First-principles data

According to DFT (r2SCAN), the C-P pair (interstitial C and P on Cu's site) in Cu (Fm-3m) (108-site supercell, 3.37 Å apart, sharing 3 host neighbours, C beside 6 Cu) (remark: not checked against measurements) has a binding energy (positive for attraction) of -0.092 eV.